DFT results

| Formula | Case | Functional | Remark | NQCC C_Q for ¹⁷O [MHz] |
|---|---|---|---|---|
| a-InGaZnO4 obtained at a quenching rate of 3 K ps⁻¹ | O atom (bonded to 1 Ga and 2 Zn; 2.81 Å from the defect) at interstitial H (charge +1; as a hydroxyl; nearest metals In at 2.3 Å, Zn at 2.4 Å, Zn at 2.4 Å, Ga at 2.7 Å and In at 2.8 Å) | LAK on r2SCAN geometries | such values missed their lab check; a learned potential made the glass; includes a lasting rearrangement of the glass | 3.30 |